Simulation summary

compound & space group & case & theory & remark & calculated band gap [eV] \\
\hline
rhombohedral SnBiSbTe$_{4}$ & R3m, #160 & isolated sheet, thickness 1 layer & HSEsol & - & 0.89 \\
hexagonal-diamond Ge & - & - & r2SCAN & doubtful: so small a gap may close between the k-points & 0.10 \\
rhombohedral ordered AlP$_{0.2}$As$_{0.6}$Sb$_{0.2}$ & R3m, #160 & (11-20) surface, 8.2 Å thin film & LAK & - & 1.38 \\
ordered Mo$_{0.25}$W$_{0.75}$S$_{2}$ & - & isolated sheet & revPBE & - & 1.74 \\
YSc$_{2}$N$_{3}$ & - & (110)-cut slab, slab thickness ca. 9 Å, Miller indices {100} in the underlying cubic lattice, In substitution at the outermost Y positions & PBEsol & - & 0.41 \\
tetragonal CsTlClBr & P4mm, #99 & (110) surface, 13.7 Å thin film & HSE06@PBE & - & 4.09 \\
orthorhombic TaW$_{2}$ & Fmmm, #69 & (001) surface, 13.6 Å thin film & PBE & - & 0.00 \\
W2Se3S & Cm & - & LDA & - & 0.84 \\